We ran r²SCAN with HSE06 band edges on a substitutional Bi impurity in cubic diamond (C) (Δμ at the growth limit of lowest defect ΔH$_f$) and found that its formation energy ΔE$_f$ with the Fermi level at the center of the bandgap is 18.88 eV.

When a Cu antisite on the Mg site in CuMgVO4 (space group Cmcm) (in the growth that favours it most) is calculated with r²SCAN with HSE06 band edges, the formation energy ΔE$_f$ with the Fermi level at the center of the bandgap is 0.12 eV.

When Al on Hf's site in MgHf2O5 (space group Cmcm) (in the growth that favours it most) is calculated with r²SCAN with HSE06 band edges (remark: further charges may be stable), the formation energy ΔE$_f$ with the Fermi level at the center of the bandgap is 0.58 eV.

We ran r²SCAN with HSE06 band edges on Cl on O's site in Zn2SiO4-III (space group Pnma) (site 8d at 0.16 0.55 0.8, in the growth that favours it most) and found that its formation energy ΔE$_f$ with the Fermi level at the center of the bandgap is 0.73 eV.

We ran r²SCAN with HSE06 band edges on F-site O in Ca$_2$FN (space group Fd$\bar{3}$m) (Δμ at the growth limit of lowest defect ΔH$_f$) (remark: further charges may be stable) and found that its formation energy ΔE$_f$ with the Fermi level at the center of the bandgap is 0.22 eV.

When vanadium-site Mn in Ba$_3$O$_{18}$P$_4$V$_2$ (space group P$\bar{1}$) (chemical potential limit: equilibrium with host decomposition phases) is calculated with r²SCAN with HSE06 band edges (remark: further charges may be stable), the formation energy ΔE$_f$ with the Fermi level at the center of the bandgap is 1.64 eV.

When an O vacancy in Mg$_2$O$_4$Si (space group P$\bar{3}$m1) (6i site, fractional coordinates 0.19, 0.81, 0.22, growth regime where this defect forms most readily) is calculated with r²SCAN with HSE06 band edges (remark: further charges may be stable), the formation energy ΔE$_f$ with the Fermi level at the center of the bandgap is 1.53 eV.

We ran r²SCAN with HSE06 band edges on a substitutional P impurity in type-II clathrate Ge (under growth conditions most conducive to the defect, on the 8a site at (0.12, 0.12, 0.12)) (remark: further charges may be stable) and found that its formation energy ΔE$_f$ with the Fermi level at the center of the bandgap is -0.33 eV.

We ran r²SCAN with HSE06 band edges on vanadium-site Mo in Ca$_2$ClO$_4$V (space group Pbcm) (Δμ at the growth limit of lowest defect ΔH$_f$) (remark: further charges may be stable) and found that its formation energy ΔE$_f$ with the Fermi level at the center of the bandgap is -0.38 eV.

When Cd-site Li in ordered Mg$_{0.75}$Cd$_{0.125}$Zn$_{0.125}$O (space group P4/mmm) (Δμ at the growth limit of lowest defect ΔH$_f$) is calculated with r²SCAN with HSE06 band edges (remark: Its formation energy is below zero at every Fermi level, so either the crystal takes up this defect in bulk, or a competing phase that would limit it isn't listed), the formation energy ΔE$_f$ with the Fermi level at the center of the bandgap is -1.90 eV.

When Sc-site Mg in Cu$_2$InO$_4$Sc (space group P$\bar{3}$m1) (Δμ at the growth limit of lowest defect ΔH$_f$) is calculated with r²SCAN with HSE06 band edges (remark: further charges may be stable), the formation energy ΔE$_f$ with the Fermi level at the center of the bandgap is 0.31 eV.

When Al-site vanadium in Ruddlesden-Popper Al$_2$La$_2$O$_7$Sr (Δμ at the growth limit of lowest defect ΔH$_f$) is calculated with r²SCAN with HSE06 band edges, the formation energy ΔE$_f$ with the Fermi level at the center of the bandgap is -0.59 eV.

We ran r²SCAN with HSE06 band edges on interstitial Lu in zircon-type LuVO4 (space group I41/amd) (in the growth that favours it most) (remark: further charges may be stable) and found that its formation energy ΔE$_f$ with the Fermi level at the center of the bandgap is 1.05 eV.

When Al-site Si in kyanite-type Al$_2$GeO$_5$ (2i site, fractional coordinates 0.04, 0.32, 0.3, growth regime where this defect forms most readily) is calculated with r²SCAN with HSE06 band edges, the formation energy ΔE$_f$ with the Fermi level at the center of the bandgap is 0.57 eV.

When Nb on Ti's site in Sr6TiO8 (space group Fm-3m) (in the growth that favours it most) is calculated with r²SCAN with HSE06 band edges (remark: further charges may be stable), the formation energy ΔE$_f$ with the Fermi level at the center of the bandgap is -2.19 eV.

We ran r²SCAN with HSE06 band edges on Pb-site Sb in O$_3$PbRb$_2$ (space group Pnma) (Δμ at the growth limit of lowest defect ΔH$_f$) (remark: further charges may be stable) and found that its formation energy ΔE$_f$ with the Fermi level at the center of the bandgap is -0.20 eV.